Task: estimate the PET-MAD-S 1.6 (machine-learned potential) result for P substituting for Si (next to 1 Ge and 3 Sn) in Sn2GeSi [P3m1] (1 in 8).
Answer: ΔE_sub -0.12 eV